Simulation summary

## rutile TiO2, Y incorporated on the Ti sublattice, charge 0, spin 1/2, about C1 symmetry, nucleus: O with 3 Ti at 2.11 to 2.17 Å, with the most spin
r²SCAN on HSE06 geometries results
quadrupolar coupling constant χ of oxygen-17: -12.2 MHz
site spin magnetisation (Voronoi-cell integration): 0.792 electrons

## reconstructed clean C54-TiSi2(001) after adsorption of 23.0 O per nm², cell area 1.57 nm²
r²SCAN+rVV10 results
remark: a rebuilt layer, which a real surface needn't reach
average Bader charge on added O atoms coordinated to 2 Si: -1.68 e
mean O-Si bond distance for added O coordinated to 2 Si: 1.618 angstrom

## (101) surface of α-cristobalite SiO2 with 4.9 Q³ silanols/nm², band of the symmetric C-H stretch of CH3 bonded to N (6 modes per cell) at the reacting site after the step Mg-O-H* + Hf(NMe2)4 → Mg-O-Hf(NMe2)3* + HNMe2 (earlier: MgCp2 binds at O-H and loses Cp as CpH, then H2O replaces the grafted group's Cp with OH, releasing CpH), simulation cell of 1.6 nm²
DFT (PBEsol) results
remark: such values missed their lab check in r2SCAN+rVV10; the product may have lower forms
intensity-weighted average harmonic wavenumber: 2871 cm-1

## C-type Y2O3, Ge–Si defect pair (Ge_{Y}–Si_{Y}), charge state +1, total spin 1/2, Y sites with CN = 6 (avg. Y–O 2.28 Å) and CN = 6 (avg. 2.28 Å), point group ≈ C1
HSE06 hybrid DFT results
remark: this charge is never the stable one
total net spin on germanium atoms: 0.50 electrons
total net spin on oxygen atoms: 0.47 electrons
total net spin on silicon atoms: 0.00 electrons
total net spin on yttrium atoms: 0.03 electrons